Computed values

Al4Cu3Ir4Mo (space group C2) / PET-OMat-S (machine-learned potential) / volume 14.0 Å³/atom
Ag4Cu (space group C2/m) / BEEF-vdW / density of states within about 0.2 eV of the Fermi level 0.262 states/eV per atom
InMgRh2 (space group P4/mmm), neutral In monovacancy, 32-atom supercell, referenced to the pure elements / PET-OMAD-S (machine-learned potential) / formation energy 3.94 eV
GaOTi3 (space group Cmcm) / LDA (remark: doubtful: it includes the strain energy of another functional's geometry) / formation energy -1.56 eV/atom